formula  theory  remark  Em of the substitutional Si–W vacancy pair along [1̄11] [eV]  Em of the substitutional Si–W vacancy pair along [25̄7] [eV]  activation energy for migration of the Si interstitial or interstitialcy along [1̄11] [eV]  activation energy for migration of the Si interstitial or interstitialcy along [25̄7] [eV]
Si transport along the symmetric Σ13 (431)[1̄11] tilt grain boundary in bcc W  DFT (r2SCAN)  this method missed its lab check  1.83  2.23  0.94  3.66